According to GGA-PBEsol, InAs (F-43m) (under a constant hydrostatic pressure of 8 GPa) has an a-axis lattice constant of 5.867 Å. As measured, InAs (zincblende, F-43m) at ambient pressure has a = 6.058 Å (300 K).